4H-SiC in P63mc, Cl on C's site, 4H polytype, charge 0, spin 1/2, on the hexagonal site of C, about Cs symmetry by r²SCAN on HSE06 geometries => combined contribution of all carbon atoms to the net spin magnetisation 0.31 electrons, combined contribution of all chlorine atoms to the net spin magnetisation 0.02 electrons, combined contribution of all silicon atoms to the net spin magnetisation 0.67 electrons